Computed values

We ran r2SCAN on HSE06 geometries on Mn on Ti's site in rutile TiO2 (P42/mnm) (charge 0, spin 3/2, about D2h symmetry, nucleus: O with 1 Mn at 1.93 Å and 2 Ti at 1.94 to 1.99 Å, 1.93 Å from the atom with the most spin, mean of 2 alike) and found that its oxygen-17 quadrupole coupling constant (QCC) is -4.00 MHz and its net spin within the atom's Voronoi cell is 0.006 electrons. We ran HSE on Si on La's site next to a vacancy of O in hexagonal La2O3 (P-3m1) (charge 0, spin 1/2, on the O site with 4 La at a mean 2.39 Å, about Cs symmetry, nucleus: O with 4 La at 2.36 to 2.41 Å, 4.66 Å from the atom with the most spin) (remark: this charge is never the stable one; the sign means little, as η is near 1) and found that its oxygen-17 quadrupole coupling constant (QCC) is -0.56 MHz and its nuclear quadrupole coupling asymmetry η is 0.93. We ran r2SCAN on HSE06 geometries on the La_Zr–F_O pair in zircon (ZrSiO4) (charge +1, spin 1/2, about C1 symmetry, nucleus: O with 1 Si at 1.65 Å and 1 Zr at 2.11 Å, with the most spin) (remark: the defect's images may have set the spin's place) and found that its oxygen-17 quadrupole coupling constant (QCC) is -7.65 MHz and its net spin within the atom's Voronoi cell is 0.487 electrons. We ran HSE on a vacancy of O next to a vacancy of Y in cubic Y2O3 (Ia-3) (charge 0, spin 1/2, on the Y site with 6 O at a mean 2.28 Å, about C1 symmetry, nucleus: O with 3 Y at 2.12 to 2.22 Å, 3.28 Å from the atom with the most spin) (remark: this charge is never the stable one; the sign means little, as η is near 1) and found that its oxygen-17 quadrupole coupling constant (QCC) is -1.39 MHz and its nuclear quadrupole coupling asymmetry η is 0.93.